First-principles data

Formula; Case; Method; Remark; (+1/0) charge transition level above the VBM of β-Ga₂O₃ [eV]
an O vacancy near the interface of amorphous Al2O3 on β-Ga2O3(-201); 5.4 Å into the amorphous Al2O3 from interface 2, at a site bonded to 3 Al; HISS; "one site in one model; a metastable level in HSE06; not converged with the cell's size; the same calculation in HSE06 missed its lab check"; 4.79